## Pt₂Cu₃ (R3̄m, no. 166)
EAM (force field) results
remark: without LO-TO splitting
highest zone-center phonon frequency: 255 cm-1